DFT results

| crystal | space group | case | method | remark | result |
|---|---|---|---|---|---|
| Ag2TaPO6 | P-1, No. 2 | - | r2SCAN | - | ρ 6.383 g/cm^3; avg. NN distance rNN 1.768 Å; unit-cell parameter a 6.441 Å; b-axis length 6.496 Å; c-axis lattice parameter 7.200 Å; mean nearest-neighbour (NN) distance of phosphorus for a coordination number of 4 1.538 Å |
| TiPt2Se6 | P-3m1 | at 2 GPa | MS-B86bl | - | density of electronic states g(E) within roughly 0.2 eV on either side of the Fermi level 0.220 states/eV per atom |
| YSc3P4 | Pm-3m, No. 221 | - | PBEsol | - | Hill shear modulus 64.83 GPa; Young's modulus E in the Hill approximation 159.7 GPa; maximum phonon frequency at Γ (simulation cell) 358.1 1/cm; mixing enthalpy with respect to Fm-3m ScP and Fm-3m YP 41.52 meV atom⁻¹; Poisson's ratio (Voigt–Reuss–Hill average) 0.232; longitudinal sound velocity vl (polycrystalline) 7.017 km/s |
| CsAgPo | P4/nmm, No. 129 | (001)-plane biaxial strain: +1% | PBEsol+D3(BJ)-ATM+SOC | without LO-TO splitting | top zone-centre optical mode 102 1/cm |
| Zn3S2Se | R3m, No. 160 | - | PBEsol | - | mean atomic volume 20.2 Å³/atom |
| Ti2TaV3C4 | C2, No. 5 | - | r2SCAN | - | calculated bandgap energy 0.00 eV |
| ordered In1.5Ga0.5S2Te | Cm, No. 8 | - | LDA | doubtful | hole conductivity effective mass (directional harmonic mean) 2.048 m₀ |
| pilsenite (Bi4Te3) | R-3m | - | PET-OMAD-S (machine-learned potential) | - | heat of formation -0.17 eV atom⁻¹ |
| Y2GeS | R-3m, No. 166 | - | LDA | - | heat of formation -1.65 eV atom⁻¹ |
| PdNiSi2 | P4/mmm, No. 123 | - | PBEsol | doubtful: it relaxed to a cell whose proportions differ from the given one's by over 8% | heat of formation -0.35 eV atom⁻¹ |
| BeS | P-3m1, No. 164 | (0001)-plane biaxial strain: -3% | r2SCAN+D3(BJ) | without LO-TO splitting | top zone-centre optical mode 662 1/cm |
| MgCd2Ti3Ru3Ir3 | Imm2, No. 44 | - | LAK | - | calculated bandgap energy 0.00 eV |